Relaxed structures from a DFT study of O on Si's site at the 30° Shockley partial in Si (Fd-3m)

They can include metastable forms and reference structures, such as a clean host or a free molecule. Learned potentials proposed many of the starting structures, and made any amorphous part.

The defect in the dipole's cell (OSi575), relaxed in r2SCAN:
576
Lattice="20.5541 -18.8822 0.9265 19.5229 18.8822 -0.7957 0 0 15.3992" pbc="T T T"
Si 11.997 9.033 -0.318
Si 27.565 9.821 -0.265
Si 16.504 5.89 -0.152
Si 25.387 6.665 -0.175
Si 25.362 9.015 -0.185
Si 14.236 9.815 -0.202
Si 14.254 12.184 -0.18
Si 16.553 3.534 -0.086
Si 23.23 3.523 -0.072
Si 23.177 5.877 -0.125
Si 18.731 6.666 -0.124
Si 18.71 9.023 -0.139
Si 20.933 9.806 -0.134
Si 20.936 12.164 -0.105
Si 23.155 12.948 -0.132
Si 16.497 12.959 -0.115
Si 23.189 15.305 -0.065
Si 21.022 2.733 -0.047
Si 16.556 15.32 -0.04
Si 18.799 16.114 -0.015
Si 12.376 -0.408 0.139
Si 18.916 -0.408 0.081
Si 14.546 0.399 0.067
Si 21.12 0.378 0.06
Si 12.412 -2.774 0.264
Si 25.755 -2.752 0.251
Si 28.082 -6.661 0.403
Si 10.274 -6.036 0.434
Si 10.276 -3.727 0.435
Si 30.325 -3.443 0.445
Si 30.318 -5.835 0.504
Si 8.038 -6.73 0.554
Si 5.873 -2.775 0.671
Si 32.596 -2.712 0.829
Si 5.95 -0.393 0.85
Si 3.786 0.411 0.94
Si 39.551 -0.398 1.07
Si 37.36 0.406 1.121
Si 4.066 2.766 1.161
Si 6.336 3.526 1.242
Si 32.82 -0.371 1.284
Si 6.387 5.889 1.314
Si 33.12 3.612 1.436
Si 33.142 5.951 1.481
Si 8.634 6.648 1.517
Si 28.707 6.713 1.61
Si 28.688 9.052 1.629
Si 10.878 9.844 1.578
Si 9.185 -0.625 1.715
Si 10.953 2.695 1.679
Si 30.911 2.873 1.655
Si 13.142 5.883 1.68
Si 26.51 5.892 1.739
Si 15.362 9.033 1.735
Si 13.175 3.521 1.761
Si 26.551 3.538 1.789
Si 19.847 5.876 1.81
Si 15.372 6.671 1.757
Si 22.064 6.66 1.801
Si 22.038 9.014 1.788
Si 17.593 9.811 1.783
Si 24.254 9.796 1.75
Si 24.249 12.145 1.775
Si 17.605 12.172 1.812
Si 19.834 12.956 1.829
Si 28.829 -0.38 1.944
Si 24.478 0.383 1.94
Si 17.682 2.742 1.86
Si 24.353 2.738 1.853
Si 19.901 3.521 1.867
Si 19.883 15.314 1.901
Si 22.109 16.109 1.883
Si 15.591 -0.391 2.036
Si 22.273 -0.41 1.977
Si 11.243 0.369 2.036
Si 17.8 0.389 1.999
Si 17.967 -16.106 2.098
Si 20.193 -15.309 2.081
Si 20.177 -3.55 2.116
Si 22.393 -2.764 2.119
Si 15.713 -2.742 2.118
Si 20.244 -12.951 2.155
Si 15.831 -12.152 2.206
Si 22.475 -12.172 2.18
Si 15.836 -9.803 2.233
Si 18.056 -9.019 2.197
Si 18.008 -6.668 2.178
Si 24.701 -6.684 2.228
Si 13.553 -5.902 2.232
Si 20.233 -5.909 2.177
Si 13.518 -3.549 2.187
Si 26.897 -3.531 2.22
Si 22.484 -9.815 2.256
Si 11.387 -9.066 2.344
Si 24.718 -9.046 2.255
Si 26.933 -5.895 2.303
Si 9.164 -2.885 2.326
Si 29.122 -2.707 2.302
Si 30.889 0.613 2.268
Si 29.204 -9.852 2.399
Si 11.363 -6.728 2.366
Si 31.444 -6.655 2.465
Si 6.936 -5.959 2.499
Si 6.957 -3.621 2.545
Si 33.695 -5.898 2.664
Si 33.741 -3.532 2.739
Si 7.257 0.363 2.697
Si 36.011 -2.764 2.819
Si 2.713 -0.404 2.858
Si 0.525 0.413 2.916
Si 36.291 -0.407 3.043
Si 34.125 0.391 3.132
Si 7.483 2.702 3.15
Si 34.206 2.772 3.312
Si 32.038 6.719 3.428
Si 9.752 3.433 3.535
Si 29.796 3.715 3.548
Si 9.762 5.824 3.475
Si 29.796 6.023 3.547
Si 12 9.033 3.529
Si 11.995 6.652 3.577
Si 14.237 9.818 3.648
Si 27.581 9.806 3.583
Si 14.319 2.739 3.727
Si 27.656 2.764 3.717
Si 16.498 5.884 3.699
Si 23.185 5.876 3.723
Si 18.725 6.664 3.727
Si 25.396 6.668 3.672
Si 18.708 9.023 3.71
Si 25.368 9.019 3.664
Si 20.932 9.807 3.715
Si 14.251 12.188 3.675
Si 20.942 12.165 3.743
Si 16.494 12.959 3.741
Si 23.164 12.95 3.716
Si 27.693 0.396 3.841
Si 21.029 2.733 3.802
Si 16.546 3.526 3.765
Si 23.236 3.52 3.776
Si 16.546 15.32 3.818
Si 23.211 15.309 3.779
Si 18.785 16.114 3.84
Si 18.952 -0.397 3.915
Si 25.521 -0.408 3.915
Si 14.435 0.39 3.946
Si 21.16 0.377 3.9
Si 21.277 -16.097 4.003
Si 16.89 -15.302 4.049
Si 23.526 -15.324 4.024
Si 16.83 -3.52 4.04
Si 19.043 -2.75 4.018
Si 12.223 -0.427 4.045
Si 23.598 -12.965 4.093
Si 16.93 -12.945 4.115
Si 19.15 -12.157 4.095
Si 19.159 -9.801 4.133
Si 14.668 -6.672 4.144
Si 21.341 -6.694 4.126
Si 16.863 -5.866 4.076
Si 23.566 -5.914 4.143
Si 23.517 -3.557 4.07
Si 12.408 -2.773 4.119
Si 25.737 -2.757 4.108
Si 25.837 -12.198 4.16
Si 12.506 -9.832 4.241
Si 25.858 -9.836 4.179
Si 14.706 -9.019 4.156
Si 21.394 -9.05 4.265
Si 28.094 -9.043 4.302
Si 28.079 -6.664 4.259
Si 10.237 -5.916 4.29
Si 10.219 -3.555 4.298
Si 30.339 -3.451 4.291
Si 8.04 -6.729 4.406
Si 30.321 -5.84 4.353
Si 5.916 -2.796 4.513
Si 6.134 -0.436 4.636
Si 32.626 -2.724 4.663
Si 3.928 0.383 4.742
Si 30.932 0.609 4.725
Si 32.991 -0.391 5.035
Si 39.492 -0.399 4.958
Si 37.303 0.416 5.027
Si 4.095 2.742 4.998
Si 6.356 3.512 5.076
Si 6.403 5.878 5.159
Si 33.138 3.619 5.258
Si 33.154 5.955 5.331
Si 30.937 2.862 5.379
Si 8.645 6.644 5.362
Si 10.888 9.845 5.427
Si 10.925 2.681 5.544
Si 13.132 5.871 5.532
Si 28.699 6.717 5.508
Si 28.685 9.054 5.505
Si 13.16 3.504 5.615
Si 26.54 3.537 5.641
Si 26.502 5.891 5.596
Si 15.366 6.662 5.608
Si 22.065 6.66 5.646
Si 15.359 9.026 5.584
Si 22.038 9.014 5.636
Si 17.592 9.806 5.632
Si 24.253 9.795 5.599
Si 24.246 12.144 5.629
Si 28.98 -0.367 5.695
Si 17.685 2.745 5.707
Si 24.344 2.733 5.712
Si 19.902 3.523 5.714
Si 19.848 5.879 5.657
Si 17.609 12.167 5.659
Si 19.838 12.955 5.676
Si 19.891 15.314 5.744
Si 22.12 16.108 5.724
Si 15.627 -0.394 5.845
Si 17.824 0.393 5.821
Si 24.436 0.376 5.836
Si 20.191 -15.286 5.947
Si 22.243 -0.422 5.86
Si 17.967 -16.091 5.962
Si 20.261 -12.919 6.02
Si 22.506 -12.193 6.039
Si 17.996 -8.98 6.013
Si 17.956 -6.636 5.996
Si 20.174 -5.876 5.999
Si 13.524 -3.552 6.038
Si 20.153 -3.528 5.962
Si 22.375 -2.781 5.976
Si 15.719 -2.747 5.966
Si 11.088 0.349 5.986
Si 15.842 -12.138 6.055
Si 15.801 -9.796 6.078
Si 24.762 -9.06 6.113
Si 24.688 -6.704 6.087
Si 13.562 -5.904 6.081
Si 26.902 -3.529 6.068
Si 29.141 -2.699 6.139
Si 22.572 -9.868 6.217
Si 29.222 -9.856 6.246
Si 11.384 -9.068 6.171
Si 11.369 -6.731 6.17
Si 26.925 -5.895 6.158
Si 31.445 -6.654 6.317
Si 9.14 -2.876 6.304
Si 6.932 -5.963 6.354
Si 6.94 -3.626 6.424
Si 33.69 -5.893 6.52
Si 33.731 -3.523 6.603
Si 35.993 -2.756 6.677
Si 2.778 -0.405 6.657
Si 0.586 0.404 6.721
Si 7.091 0.389 6.652
Si 36.159 -0.39 6.934
Si 9.141 -0.624 6.96
Si 33.962 0.452 7.044
Si 7.455 2.718 7.022
Si 34.195 2.826 7.167
Si 9.756 5.828 7.331
Si 32.03 6.714 7.272
Si 9.737 3.44 7.393
Si 29.844 3.531 7.381
Si 29.83 5.896 7.387
Si 11.992 6.652 7.429
Si 12 9.031 7.381
Si 27.566 9.821 7.435
Si 16.503 5.889 7.548
Si 25.385 6.666 7.524
Si 25.362 9.016 7.515
Si 14.238 9.813 7.497
Si 14.257 12.182 7.519
Si 27.824 0.386 7.635
Si 14.331 2.74 7.574
Si 27.651 2.741 7.558
Si 16.552 3.533 7.614
Si 23.227 3.524 7.628
Si 23.175 5.877 7.575
Si 18.729 6.666 7.576
Si 18.708 9.024 7.562
Si 20.932 9.806 7.566
Si 20.936 12.164 7.595
Si 23.156 12.948 7.569
Si 16.499 12.958 7.584
Si 23.19 15.306 7.635
Si 25.605 -0.449 7.732
Si 21.02 2.734 7.652
Si 16.558 15.318 7.658
Si 18.799 16.113 7.683
Si 21.297 -16.11 7.839
Si 12.377 -0.409 7.839
Si 18.907 -0.394 7.78
Si 14.548 0.394 7.767
Si 21.116 0.379 7.76
Si 23.55 -15.356 7.863
Si 16.907 -15.235 7.9
Si 23.617 -13.012 7.941
Si 19.257 -11.95 7.935
O 20.514 -8.431 7.944
Si 23.451 -3.669 7.912
Si 16.824 -3.528 7.903
Si 25.694 -2.821 7.949
Si 19.032 -2.745 7.877
Si 17.008 -12.842 7.961
Si 25.848 -12.207 8.006
Si 25.905 -9.838 8.032
Si 19.201 -9.49 7.951
Si 14.692 -9.024 8.014
Si 21.075 -6.841 7.952
Si 14.665 -6.675 8.007
Si 23.416 -6.089 7.978
Si 16.871 -5.879 7.955
Si 12.415 -2.776 7.964
Si 12.484 -9.821 8.094
Si 28.123 -9.045 8.15
Si 28.088 -6.665 8.103
Si 10.281 -6.036 8.134
Si 10.279 -3.728 8.135
Si 30.327 -3.441 8.143
Si 30.322 -5.833 8.204
Si 8.043 -6.729 8.255
Si 5.876 -2.778 8.37
Si 32.599 -2.704 8.525
Si 5.955 -0.399 8.55
Si 3.791 0.4 8.645
Si 39.551 -0.399 8.766
Si 37.363 0.417 8.816
Si 4.077 2.749 8.87
Si 6.342 3.521 8.946
Si 32.827 -0.36 8.975
Si 6.394 5.884 9.021
Si 33.122 3.617 9.131
Si 33.15 5.954 9.173
Si 8.64 6.645 9.22
Si 30.912 2.874 9.35
Si 28.702 6.713 9.309
Si 28.686 9.051 9.332
Si 10.889 9.843 9.281
Si 9.186 -0.626 9.416
Si 10.953 2.694 9.38
Si 13.141 5.882 9.381
Si 26.507 5.889 9.437
Si 15.36 9.032 9.437
Si 24.35 2.732 9.55
Si 13.175 3.519 9.462
Si 26.548 3.534 9.487
Si 19.846 5.878 9.51
Si 15.371 6.67 9.458
Si 22.063 6.661 9.5
Si 22.039 9.014 9.487
Si 17.592 9.811 9.483
Si 24.254 9.796 9.45
Si 24.25 12.146 9.475
Si 17.604 12.172 9.512
Si 19.834 12.955 9.529
Si 28.826 -0.386 9.642
Si 24.473 0.375 9.637
Si 17.68 2.744 9.563
Si 19.899 3.522 9.567
Si 19.883 15.314 9.601
Si 22.108 16.108 9.585
Si 22.573 -9.877 9.729
Si 15.591 -0.394 9.742
Si 22.271 -0.421 9.67
Si 11.245 0.368 9.736
Si 17.798 0.392 9.705
Si 17.975 -16.093 9.789
Si 20.196 -15.287 9.765
Si 20.263 -12.922 9.831
Si 20.16 -3.526 9.81
Si 22.383 -2.779 9.81
Si 15.714 -2.746 9.829
Si 22.508 -12.205 9.853
Si 15.841 -12.138 9.896
Si 15.809 -9.795 9.927
Si 24.756 -9.073 9.933
Si 18.008 -8.979 9.91
Si 24.678 -6.719 9.905
Si 17.962 -6.634 9.911
Si 13.557 -5.901 9.943
Si 20.18 -5.875 9.892
Si 13.518 -3.548 9.892
Si 26.884 -3.547 9.91
Si 11.384 -9.065 10.05
Si 26.913 -5.909 9.988
Si 9.166 -2.886 10.027
Si 29.111 -2.714 9.995
Si 30.889 0.612 9.959
Si 29.221 -9.855 10.108
Si 11.366 -6.727 10.07
Si 31.45 -6.655 10.162
Si 6.938 -5.959 10.2
Si 6.958 -3.621 10.246
Si 33.698 -5.897 10.36
Si 33.743 -3.53 10.434
Si 7.258 0.361 10.399
Si 36.013 -2.763 10.515
Si 2.712 -0.404 10.562
Si 0.524 0.414 10.608
Si 36.292 -0.406 10.734
Si 34.126 0.391 10.83
Si 7.484 2.701 10.855
Si 34.206 2.773 11.007
Si 32.038 6.719 11.12
Si 9.752 3.433 11.238
Si 29.796 3.715 11.242
Si 9.761 5.824 11.18
Si 29.796 6.024 11.242
Si 12 9.034 11.236
Si 11.994 6.652 11.279
Si 27.582 9.806 11.286
Si 14.318 2.74 11.428
Si 27.656 2.764 11.413
Si 16.498 5.885 11.4
Si 23.185 5.875 11.422
Si 18.725 6.664 11.427
Si 25.396 6.668 11.371
Si 18.708 9.023 11.411
Si 25.369 9.019 11.364
Si 14.236 9.819 11.351
Si 20.931 9.807 11.415
Si 14.251 12.19 11.374
Si 20.941 12.165 11.442
Si 23.163 12.95 11.416
Si 16.494 12.961 11.44
Si 27.695 0.396 11.539
Si 21.03 2.731 11.498
Si 16.545 3.527 11.468
Si 23.237 3.519 11.474
Si 16.546 15.322 11.517
Si 23.211 15.308 11.48
Si 18.786 16.115 11.539
Si 18.953 -0.398 11.62
Si 25.523 -0.409 11.61
Si 14.435 0.391 11.65
Si 21.161 0.375 11.595
Si 21.275 -16.096 11.687
Si 16.89 -15.301 11.74
Si 23.525 -15.325 11.72
Si 21.398 -9.05 11.671
Si 19.045 -2.751 11.731
Si 12.224 -0.427 11.747
Si 23.598 -12.967 11.8
Si 16.93 -12.944 11.804
Si 19.15 -12.156 11.771
Si 19.163 -9.8 11.787
Si 21.342 -6.694 11.782
Si 16.865 -5.866 11.829
Si 23.568 -5.915 11.819
Si 23.519 -3.558 11.759
Si 16.831 -3.521 11.761
Si 12.409 -2.772 11.824
Si 25.738 -2.758 11.8
Si 25.836 -12.199 11.863
Si 12.509 -9.832 11.945
Si 25.862 -9.838 11.888
Si 14.711 -9.019 11.868
Si 14.669 -6.672 11.864
Si 28.079 -6.666 11.944
Si 28.095 -9.044 12
Si 10.238 -5.916 11.993
Si 30.32 -5.842 12.045
Si 10.22 -3.555 11.999
Si 30.336 -3.454 11.984
Si 8.04 -6.729 12.107
Si 5.913 -2.794 12.212
Si 6.13 -0.432 12.337
Si 32.623 -2.73 12.355
Si 3.923 0.392 12.446
Si 30.933 0.611 12.416
Si 32.986 -0.4 12.726
Si 39.492 -0.397 12.655
Si 37.298 0.405 12.721
Si 4.085 2.757 12.706
Si 6.35 3.515 12.779
Si 6.396 5.882 12.865
Si 33.138 3.617 12.954
Si 33.148 5.954 13.023
Si 30.937 2.864 13.072
Si 8.639 6.646 13.065
Si 10.878 9.845 13.131
Si 10.925 2.682 13.245
Si 13.132 5.873 13.233
Si 28.703 6.718 13.206
Si 28.69 9.054 13.206
Si 13.16 3.506 13.316
Si 26.545 3.542 13.338
Si 26.505 5.894 13.294
Si 15.365 6.664 13.308
Si 22.066 6.659 13.346
Si 15.359 9.028 13.285
Si 22.038 9.013 13.335
Si 17.592 9.808 13.333
Si 24.253 9.794 13.299
Si 24.244 12.143 13.328
Si 28.986 -0.361 13.392
Si 17.687 2.744 13.409
Si 24.347 2.738 13.409
Si 19.904 3.521 13.413
Si 19.849 5.877 13.356
Si 17.608 12.169 13.36
Si 19.838 12.955 13.376
Si 19.891 15.314 13.444
Si 22.119 16.109 13.424
Si 15.627 -0.392 13.549
Si 17.827 0.391 13.526
Si 24.444 0.383 13.532
Si 20.185 -15.307 13.632
Si 22.248 -0.412 13.553
Si 17.957 -16.106 13.653
Si 20.239 -12.949 13.696
Si 22.471 -12.167 13.71
Si 15.836 -12.149 13.746
Si 22.486 -9.81 13.689
Si 18.059 -9.019 13.731
Si 18.007 -6.668 13.731
Si 20.231 -5.91 13.713
Si 13.525 -3.552 13.743
Si 20.175 -3.552 13.659
Si 22.389 -2.766 13.667
Si 15.72 -2.742 13.676
Si 11.086 0.35 13.686
Si 15.838 -9.801 13.773
Si 24.72 -9.04 13.784
Si 24.708 -6.677 13.765
Si 13.56 -5.904 13.792
Si 26.943 -5.885 13.843
Si 26.913 -3.517 13.761
Si 29.149 -2.693 13.833
Si 11.389 -9.068 13.876
Si 11.368 -6.732 13.874
Si 29.207 -9.854 13.955
Si 31.439 -6.654 14.015
Si 9.137 -2.875 14.004
Si 6.929 -5.961 14.053
Si 6.937 -3.624 14.124
Si 33.686 -5.893 14.219
Si 33.727 -3.524 14.301
Si 35.991 -2.758 14.377
Si 2.775 -0.403 14.357
Si 0.584 0.406 14.421
Si 7.09 0.391 14.351
Si 36.152 -0.394 14.634
Si 9.14 -0.623 14.659
Si 33.943 0.425 14.743
Si 7.452 2.719 14.722
Si 34.162 2.787 14.866
Si 9.754 5.83 15.031
Si 32.037 6.717 14.972
Si 9.735 3.442 15.092
Si 29.856 3.542 15.081
Si 29.838 5.903 15.087
Si 11.99 6.653 15.129
Si 27.85 0.415 15.333
Si 14.332 2.744 15.273
Si 27.664 2.762 15.257
Si 25.636 -0.402 15.431
Si 21.29 -16.106 15.538
Si 16.865 -15.311 15.599
Si 23.529 -15.315 15.563
Si 23.582 -12.952 15.64
Si 19.139 -12.166 15.635
Si 16.836 -3.535 15.603
Si 23.529 -3.544 15.612
Si 19.05 -2.765 15.577
Si 16.916 -12.953 15.662
Si 25.827 -12.194 15.705
Si 19.154 -9.809 15.661
Si 25.838 -9.826 15.73
Si 14.721 -9.031 15.713
Si 21.381 -9.038 15.668
Si 14.678 -6.682 15.707
Si 21.351 -6.683 15.652
Si 16.888 -5.889 15.655
Si 23.578 -5.903 15.679
Si 12.504 -9.819 15.793
Si 28.08 -9.041 15.847
